DFT results

With HSE06, we obtain for a Si dangling bond (backed by three C) near the interface of SiO2 on 4H-SiC(1-100) (0.3 Å into the 4H-SiC from interface 1) (remark: one site in one model; this method failed its lab check) an Et − Ev (+1/0), 4H-SiC of 1.57 eV and an Et − Ev (0/-1), 4H-SiC of 2.95 eV.